Calculated properties

1. Au4Al3 (space group Immm), on the lattice of Pd4Al3: r2SCAN meta-GGA (remark: without LO-TO splitting) maximum zone-center phonon frequency (no LO-TO splitting) 375 cm⁻¹
2. BaCaPtAl (space group No. 160): DFT (PBEsol) (remark: without LO-TO splitting) maximum zone-center phonon frequency (no LO-TO splitting) 303 cm⁻¹